[optPBE-vdW] Ag8SbP2 (space group #12), on the lattice of Pd8SbP2: computed electronic band gap = 0.00 eV
[LDA] fcc Ni, +1.5% biaxial strain in the (110) plane: computed electronic band gap = 0.00 eV; vs measured: unstrained Ni (Fm-3m): band gap = 0 eV (a metal, no gap)
[DD-RSH-CAM] InCs2H5 (space group #123): computed electronic band gap = 3.58 eV
[MS-B86bl] Co2CrGe (space group #123), at 4 GPa: computed electronic band gap = 0.00 eV
[HSE06] MnFe3Ni12 (space group P4/mmm), +0.5% uniaxial strain along [110]: computed electronic band gap = 0.00 eV
[MS2] Ag3Co3W2 (space group #38), at 2.5 GPa: computed electronic band gap = 0.00 eV
[rev-vdW-DF2] Zr3TiSSe7 (space group #156) (remark: doubtful: the gap is so narrow that the bands may be crossed or inverted): computed electronic band gap = 0.02 eV
[HSE06] AuIrS4 (space group #10): computed electronic band gap = 1.13 eV
[HSE06] Zn3Mg3S2Se4 (space group #8): computed electronic band gap = 3.05 eV
[GW (G0W0 from r2SCAN)] Ga5N3O3 (space group #25): computed electronic band gap = 3.49 eV
[PBEsol] HgTe (space group P3221), -1.2% uniaxial strain along [0001]: computed electronic band gap = 0.32 eV; vs measured: unstrained HgTe (phase not stated): band gap = 0.0 eV (zero-gap material)
[HSE06+D3] beta-KrF2 (space group P42/mnm), at 2 GPa: computed electronic band gap = 5.00 eV
[r2SCAN] Mg2LuYP2O2 (space group #10): computed electronic band gap = 2.28 eV
[HSE06] Zn2HgCdTe4 (space group #39), Cm order with 62% unlike pairs: computed electronic band gap = 1.29 eV
[HSE06] β-PbCsBr3, -2% uniaxial strain along [001]: computed electronic band gap = 2.52 eV
[r2SCAN+rVV10] Pt2VTiSe8 (space group #10), on the lattice of ZrVPt2Se8: computed electronic band gap = 0.00 eV